Simulation summary

According to GGA-PBEsol, rhombohedral Sc-Pd-Zn-In compound Sc₂Pd₄ZnIn (space group R-3m, #166) (+0.75% (11-20) biaxial strain) has an atomic volume of 16 Å³/atom. At the GGA-PBEsol level, trigonal Ir-Cu-Al compound Ir₂Cu₃Al₃ (space group P3m1, #156) (+0.5% (0001) biaxial strain) shows an atomic volume of 14 Å³/atom.